Simulation summary

Cs2TlCrI6 (Fm-3m); r²SCAN+U+rVV10; m*<sub>DOS</sub> (electrons) 11 mₑ; conduction-band effective DOS at 300 K 9.6e+20 cm^-3; energy offset of the next same-spin conduction band 0.00 eV; valence-band hole effective mass 1.3 mₑ; hole DOS mass m<sub>dh</sub> 4.6 mₑ; valence-band effective DOS at 300 K 2.5e+20 cm^-3
BaCaBO<sub>3</sub>F (No. 8); r2SCAN; m*<sub>DOS</sub> (electrons) 0.57 mₑ; conduction-band effective DOS at 300 K 1.1e+19 cm^-3; energy of the next conduction band above the lowest one 0.82 eV; valence-band hole effective mass 4.0 mₑ; hole DOS mass m<sub>dh</sub> 4.2 mₑ; valence-band effective DOS at 300 K 2.2e+20 cm^-3
LiYO2 (Pnma); r2SCAN; m*<sub>DOS</sub> (electrons) 1.2 mₑ; conduction-band effective DOS at 300 K 3.2e+19 cm^-3; energy of the next conduction band above the lowest one 0.00 eV; valence-band hole effective mass 3.8 mₑ; hole DOS mass m<sub>dh</sub> 5.9 mₑ; valence-band effective DOS at 300 K 3.6e+20 cm^-3
SnMnLaSrO<sub>6</sub> (No. 1); r²SCAN+U; m*<sub>DOS</sub> (electrons) 1.4 mₑ; conduction-band effective DOS at 300 K 4e+19 cm^-3; energy offset of the next same-spin conduction band 0.76 eV; separation between the spin-up and spin-down conduction band minima 1.59 eV; valence-band hole effective mass 1.0 mₑ; hole DOS mass m<sub>dh</sub> 0.81 mₑ
SnRbCsCl<sub>4</sub> (No. 107); r²SCAN+rVV10; m*<sub>DOS</sub> (electrons) 0.94 mₑ; conduction-band effective DOS at 300 K 2.3e+19 cm^-3; energy of the next conduction band above the lowest one 0.00 eV; valence-band hole effective mass 0.24 mₑ; hole DOS mass m<sub>dh</sub> 0.84 mₑ; valence-band effective DOS at 300 K 1.9e+19 cm^-3
ZrCuTlSeS<sub>2</sub> (No. 63); r2SCAN; m*<sub>DOS</sub> (electrons) 1.8 mₑ; conduction-band effective DOS at 300 K 6.2e+19 cm^-3; energy of the next conduction band above the lowest one 0.00 eV; valence-band hole effective mass 0.57 mₑ; hole DOS mass m<sub>dh</sub> 1.2 mₑ; valence-band effective DOS at 300 K 3.3e+19 cm^-3
TlNaP<sub>2</sub>O<sub>6</sub> (No. 15); r2SCAN; m*<sub>DOS</sub> (electrons) 1.0 mₑ; conduction-band effective DOS at 300 K 2.5e+19 cm^-3; energy of the next conduction band above the lowest one 0.39 eV; valence-band hole effective mass 2.8 mₑ; hole DOS mass m<sub>dh</sub> 5.0 mₑ; valence-band effective DOS at 300 K 2.8e+20 cm^-3
Ag<sub>2</sub>PO<sub>4</sub> (No. 2); r2SCAN; m*<sub>DOS</sub> (electrons) 3.8 mₑ; conduction-band effective DOS at 300 K 1.8e+20 cm^-3; energy offset of the next same-spin conduction band 0.05 eV; valence-band hole effective mass 3.2 mₑ; hole DOS mass m<sub>dh</sub> 7.9 mₑ; valence-band effective DOS at 300 K 5.6e+20 cm^-3